DFT results

- Ca6Au2Pb (space group Immm, no. 71): DFT-r2SCAN total magnetic moment per atom 0.00 μB per atom
- LiCoAl2 (space group P42/mnm): DFT-PBE total magnetic moment per atom 0.00 μB per atom
- Ta7WBTe (space group Cmcm, no. 63): r2SCAN+rVV10 total magnetic moment per atom 0.00 μB per atom
- CsZrAsS (space group R3m, no. 160): DFT-HSE06 computed band-gap energy 0.81 eV